Simulation summary

Crystal; Method; Optimally tuned α_SR [%]; Spread of the Wannier function used for tuning [Å²]
CuPt-ordered GaAs0.5P0.5; an optimally tuned hybrid (PBE-based); 25.9; 3.50